{"compound": "Ti at the Ir(111)‖3C-SiC(111) coincidence interface, SiC being Si-terminated", "system": "interfacial solute density of one atom per 0.77 nm², 4:3 surface cells in coincidence at 30°, SiC side strained by 1.9% and 1.9%", "method": "DFT-PBEsol", "remark": "the same calculation in r2SCAN missed its lab check; an idealized interface, with no sites tried inside the SiC; the conductor would break within itself first; includes a transfer of charge that parted faces wouldn't have", "free-surface minus interface segregation energy per solute atom (Rice-Wang, negative = embrittling), with the solute on the SiC fracture surface [eV]": 2.63}
{"compound": "Y at the Cu/α-Al2O3 coincidence phase boundary, (111) plane of Cu against the Al-terminated (0001) plane of α-Al2O3", "system": "interfacial solute density of one atom per 0.72 nm², 13:4 surface cells in coincidence at 13.9°, Al2O3 side strained by -4.2% and -4.2%", "method": "DFT-PBEsol", "remark": "the same calculation in r2SCAN missed its lab check; an idealized interface, with no sites tried inside the Al2O3; the cell's two interfaces act on each other across the thin layer; a lower, rearranged form isn't counted; the fracture surfaces are metastable", "solute-induced change in the work of separation per solute atom in the Rice-Wang model, solute on the Cu side after fracture (negative = embrittling) [eV]": 1.22}